Simulation summary

At the r2SCAN meta-GGA level, Ti3TaC2As2 [P3m1] shows a phonon-limited basal-plane resistivity at 300 K of 46.59 uOhm cm, a phonon-limited electrical resistivity ρc at 300 K of 53.97 uOhm cm, an electron-phonon coupling constant λ of 0.533 and a 300 K electron mean free path of 3.821 nm. According to DFT (PBEsol), TiAs (titanium arsenide) [#194] (under 5 GPa pressure) has a phonon-limited basal-plane resistivity at 300 K of 27.02 uOhm cm, a phonon-limited electrical resistivity ρc at 300 K of 31.26 uOhm cm, an electron-phonon coupling constant λ of 0.158 and a 300 K electron mean free path of 9.130 nm. According to r2SCAN meta-GGA, ordered W0.5Mo0.5Si2 [#129] has a phonon-limited basal-plane resistivity at 300 K of 15.66 uOhm cm, a phonon-limited electrical resistivity ρc at 300 K of 10.98 uOhm cm, an electron-phonon coupling constant λ of 0.087 and a 300 K electron mean free path of 42.07 nm. According to DFT (PBEsol), WC-type osmium monoboride has a phonon-limited basal-plane resistivity at 300 K of 6.315 uOhm cm, a phonon-limited electrical resistivity ρc at 300 K of 12.37 uOhm cm, an electron-phonon coupling constant λ of 0.296 and a 300 K electron mean free path of 13.57 nm.